Simulation summary

Compound; Space group; System; Method; Result
Al8P5Sb3; Pm, #6; +2.25% isotropic strain within the (010) plane; GGA-PBEsol; "strain energy 10.35 meV/atom; average in-plane stress (tensile positive) 3.119 GPa"
Co2N (dicobalt nitride); Pnnm, #58; -; r2SCAN+rVV10; mean density of states in a window of roughly ±0.2 eV centred on EF 0.784 states/eV per atom
MgRu2Ge2; I4/mmm, #139; -; HISS; "stiffness matrix element C33 217.6 GPa; stiffness matrix element C44 24.44 GPa; VRH Poisson's ratio 0.369; longitudinal sound velocity vl (polycrystalline) 5.318 km s⁻¹; speed of sound (shear waves, polycrystal) 2.422 km s⁻¹; θD^el 318.7 K"
HfHgSe2; P3m1, #156; -; r²SCAN; CBM effective mass 0.44 m₀
Pb2TiSiO6; P4/mmm, #123; -; PBEsol+U; hole eff. mass (directional harmonic avg.) 0.387 m₀
RbMg4Sb3; P4/mmm, #123; external pressure of 4 GPa; HSE06; softest optical mode frequency at q = 0 (negative if unstable) 65.03 cm⁻¹
K2HfNbO6; Fm-3m, #225; -; GGA-PBEsol; softest optical mode frequency at q = 0 (negative if unstable) 145.1 cm⁻¹
Ta2NbSi2; P4/mbm; -; PBEsol+DMFT; "maximum PM-phase persistent d-shell moment 0.089 μ_B; maximum equal-time d-shell moment 1.716 μ_B; quasiparticle mass renormalisation 1.047"